Calculated properties

EAM (force field) predicts that PtPd3Fe4 (I4/mmm) has a shear modulus (Hill average) of 56.42 GPa, a Young's modulus (Hill average) of 153.2 GPa, an elastic constant C11 of 232.3 GPa, an elastic constant C12 of 154.9 GPa, an elastic constant C13 of 161.4 GPa and an elastic constant C33 of 197.6 GPa.

DFT-r2SCAN predicts that Mg4 S2 Se3 Zn1 (No. 119) has a volume of 24.0 Å³/atom.

DFT-HSE06 predicts that Mg1 Te2 Zr1 (No. 194) (under an applied pressure of 2 GPa) (remark: doubtful: two programs disagree under PBEsol) has a mean electron effective mass of 0.54 m_e.

SevenNet-l3i5 (machine-learned potential) predicts that Co4 Sb1 Sc5 (No. 123) has an elastic constant C44 of 11.59 GPa, a Poisson's ratio (Hill average) of 0.412, a longitudinal speed of sound in a polycrystal of 4.788 km/s, a transverse speed of sound in a polycrystal of 1.851 km/s and an elastic Debye temperature of 242.8 K.

r²SCAN+rVV10 gives Hf2 In1 V1 (No. 123) (-0.5% biaxial strain parallel to (001)) a volume of 19.4 Å³/atom.

PET-OMat-S (machine-learned potential) predicts that CSi5 (R32) has a bulk modulus of 104 GPa.

DFT-r2SCAN gives Cu2 Lu1 Te4 Y1 (No. 10) a formation energy of -1.03 eV/atom.

SOGGA gives Pd8CuAgIn6 (I4/mmm) (remark: doubtful: it includes the strain energy of another functional's geometry) a formation energy of -0.44 eV/atom.

DFT-HSE06 predicts that Cu3 Fe1 (No. 139) has a lowest optical phonon at the zone centre (negative if imaginary) of 159.0 cm⁻¹.

DFT-PBEsol predicts that RbNbO3 (rubidium niobate) (No. 160) (remark: doubtful: the cell is unstable against strain in DFT) has a bulk modulus of 106 GPa.

DFT-HSE06 predicts that Cu2ZnGeS2Te2 (C2) (+2.4% biaxial strain in the (001) plane, other dimensions held) has a calculated smallest direct gap of 0.964 eV, an energy relative to the unstrained cell of 11.00 meV/atom and a mean in-plane stress, positive in tension of 3.038 GPa.

r²SCAN+rVV10 predicts that Ga4 Sc1 Ta2 (No. 139) has a formation energy of -0.44 eV/atom.

DFT-r2SCAN gives As2 Ga5 P3 (No. 5) a median energy of the optical transitions of 4.638 eV.

HSEsol gives Al1 S3 Y4 (No. 139) a bulk modulus of 85 GPa.

DFT-PBEsol predicts that Cu2 S3 Si1 Te1 Zn1 (No. 9) has a density of 4.703 g/cm³, a mean distance to the nearest neighbour of 2.265 Å, a lattice constant a of 10.78 Å, a lattice constant b of 7.685 Å, a lattice constant c of 7.577 Å and a β of the conventional cell of 90.01 °.

DFT-PBEsol predicts that MoSe3 (molybdenum triselenide) (No. 14) has a calculated band gap of 0.00 eV.